* cubic CrPd3 (space group Pm-3m), constrained to the CrRh3 lattice: rVV10 (remark: without LO-TO splitting) ω_max(Γ) 258 1/cm